PBE+D3(BJ) gives CuBi2LaSe5 (P3m1) a volume of 26.9 Å³ per atom.

SevenNet-0 (machine-learned potential) gives NbVO4 (Pc) a volume of 11.7 Å³ per atom.

LDA predicts that V2MnO6 (C2/m) has a volume of 11.9 Å³ per atom.

PBE predicts that wurtzite MgSe (P6_3mc) has a volume of 26.9 Å³ per atom.